Computed values

Q: What does r2SCAN+rVV10 give for a surface Ta atom (bonded to 5 N, and to P of the adsorbate; 0.6 Å below the adsorbate-free surface's top heavy atom) beside intact adsorbed PH3 on distorted, bare (100) slab of cubic TaN (coverage 0.65 per nm²) (remark: the thin slab distorts; the surface is metastable, as it has a lower form)?
A: The shortest bond length Ta-N is 2.20 Å, the longest bond length Ta-N is 2.28 Å and the bond length Ta-P (to the adsorbate) is 2.58 Å.